Calculations on an O atom (bonded to 2 In and 1 Ga at 1.83 to 2.11 Å) in InGaZnO<sub>4</sub> in the amorphous phase (pristine, quenched model 1) with r2SCAN (remark: such values missed their lab check; a learned potential made the glass) yield a ¹⁷O NMR quadrupolar coupling parameter C_Q of 5.63 MHz and an electric field gradient asymmetry parameter of 0.47.